{"formula": "PuRu", "sg": "Pm-3m, #221", "case": "+1.6% [110] uniaxial strain", "xc": "DFT (PBEsol)", "remark": "doubtful; without LO-TO splitting", "highest zone-center phonon [cm⁻¹]": 124}